Computed values

At the AFQMC on cohesion (against r2SCAN) level, cubic Cs2LiTlF6 (cesium lithium thallium fluoride) (Fm-3m) shows an AFQMC correction to E_coh of 0.02 eV/atom.